DFT results

Q: What does DFT-r2SCAN give for A15 Mo₃Sn?
A: The nearest-neighbour Mo–Mo distance is 2.55 Å and the shortest Mo–Sn bond length is 2.85 Å.

Q: What does DFT-r2SCAN give for intermetallic BaPdPtGa₅ (space group Imm2)?
A: The shortest Pd–Ga bond length is 2.38 Å, the shortest Pt–Ga bond length is 2.41 Å and the shortest Ba–Ga bond length is 3.46 Å.

Task: estimate the DFT-r2SCAN result for ErNiC2 (space group Amm2).
Answer: nearest-neighbour C–C distance 1.37 Å, shortest Ni–C bond length 1.92 Å and shortest Er–C bond length 2.60 Å

Task: estimate the DFT-r2SCAN result for lithium neptunium tantalum nitride (Li₄NpTa₃N₈) (space group R3̄m).
Answer: shortest Ta–N bond length 2.10 Å, shortest Np–N bond length 2.18 Å and shortest Li–N bond length 2.28 Å

Q: What does r2SCAN+rVV10 give for lithium mercury chloride (Li₂HgCl₄) (space group P4̄2m)?
A: The shortest Li–Cl bond length is 2.35 Å and the shortest Hg–Cl bond length is 2.51 Å.

Q: What does DFT-r2SCAN give for intermetallic Co₄PdPt₄ (space group I4/mmm)?
A: The nearest-neighbour Co–Co distance is 2.36 Å, the nearest-neighbour Pt–Pt distance is 2.62 Å and the shortest Pd–Pt bond length is 2.71 Å.

Q: What does r2SCAN+U give for Sr3Fe2IrO9 (space group P-3m1)?
A: The shortest Fe–O bond length is 1.91 Å, the shortest Ir–O bond length is 1.92 Å and the shortest Sr–O bond length is 2.76 Å.

Q: What does r2SCAN+rVV10 give for Tl₂HgSbS₄ (space group C2)?
A: The shortest Sb–S bond length is 2.46 Å, the shortest Hg–S bond length is 2.54 Å and the shortest Tl–S bond length is 2.87 Å.

Q: What does r2SCAN+rVV10 give for Rb(N₂)(N₃) (space group Pmmn)?
A: The nearest-neighbour N–N distance is 1.10 Å and the shortest Rb–N bond length is 2.96 Å.

Q: What does DFT-r2SCAN give for strontium nickel boride (SrNi₅B₂) (space group Immm)?
A: The shortest Ni–B bond length is 1.99 Å and the shortest Sr–Ni bond length is 2.98 Å.

Task: estimate the DFT-r2SCAN result for intermetallic MnIr₂ (space group Cm).
Answer: shortest Mn–Ir bond length 2.64 Å and nearest-neighbour Ir–Ir distance 2.66 Å

Task: estimate the r2SCAN+rVV10 result for potassium strontium uranium selenide (K₃Sr₂USe₆) (space group C2/m).
Answer: shortest U–Se bond length 2.78 Å, shortest Sr–Se bond length 3.09 Å and shortest K–Se bond length 3.23 Å